When SiGeO4 (space group Cmmm, no. 65) is calculated with DFT (r2SCAN), the shear modulus (Hill average) is 183.2 GPa and the Young's modulus (Hill average) is 451.9 GPa. We ran rev-vdW-DF2 on a sheet of WMoTe4 (space group Cm) (2 layers) and found that its computed smallest direct gap is 1.039 eV. We ran DFT (r2SCAN) on the (100) surface of KH2N (space group P42/ncm) (7.4 Å film) and found that its electron affinity is 0.89 eV. We ran hybrid DFT (HSE06) on GeSi2N4 (010) (space group P21/m, no. 11) (4.4-Å-thick slab) and found that its computed band gap is 1.82 eV. We ran DFT (PBEsol) on a (001) slab of cobalt aluminide (CoAl) (space group C2/m, no. 12) (7.8-Å-thick slab) and found that its net magnetic moment is 0.16 μB/atom. When Ta2AsP (space group Imm2, no. 44) is calculated with DFT (r2SCAN), the density of states within about 0.4 eV of the Fermi level is 0.178 states/eV per atom. We ran DFT (PBE) on a sheet of WMoSTe3 (space group C2/m) (1 layer) (remark: doubtful) and found that its ionization energy is 4.56 eV. When Pd2GeSi (100) (space group Pmn21, no. 31) (3.4-Å-thick slab) is calculated with DFT (PBEsol), the work function is 4.77 eV. When selenium disulfide (SeS2) (space group C2, no. 5) is calculated with PBE+D3(BJ), the mean distance from S to its 2 nearest neighbours is 2.173 Å. We ran DFT-LDA on the (001) surface of BaCO3 (space group Pnma) (8.9 Å film) and found that its ionization energy is 4.37 eV. We ran DFT (PBEsol) on a (001) film of CoPd (about 9 Å thick ({311} on the underlying cubic axes), with Ir for the outermost Pd) and found that its computed band gap is 0.00 eV. We ran HSE06@PBE on SnSi2Ge3 (100) (space group I-4m2, no. 119) (film thickness: 8.1 Å, termination: H) and found that its electron affinity is 3.18 eV. When a (001) slab of vanadium dioxide (VO2) (space group Pnma, no. 62) (12.6-Å-thick slab) is calculated with PET-OMat-S (machine-learned potential), the surface energy is 0.80 J/m2. When a neutral missing aluminum atom (site 3 of 6) in InAl6P7 (space group Cm, no. 8) (42-atom host supercell) is calculated with DFT (PBE) (remark: doubtful), the net spin moment of the cell is 0.991 μB. We ran MACE-MPA-0 (machine-learned potential) on TaW (100) (space group Cmmm, no. 65) (6.4-Å-thick slab) and found that its surface energy is 3.36 J/m2. When AlCu (η2, C2/m) is measured, the formation enthalpy is -39.9 kJ/mol. We ran DFT (PBEsol) on AlCu (space group P4/mmm) and found that its formation energy is -0.16 eV/atom.